Formula; Space group; Theory; Remark; Formation energy from the elements [eV atom⁻¹]
ordered In0.75Ga0.25As; R3m; PET-OMat-S (machine-learned potential); -; -0.24
InAl3AsSb3; R3m; PBEsol; -; -0.14
Rb2LuGaBr5Cl; P1; LDA; doubtful: it includes the strain energy of another functional's geometry; -1.83
Bi4S3O4; Amm2; SCAN+rVV10; doubtful: it includes the strain energy of another functional's geometry; -0.88
InAgAuPt; P42/mmc; r2SCAN; -; -0.24
CuSr2O2Br; R-3m; PBEsol; -; -2.15
Pd3ZrSc2; P4/mmm; r2SCAN; -; -0.81
Mg2Hg3Zn3S8; P3m1; HSE06; -; -0.83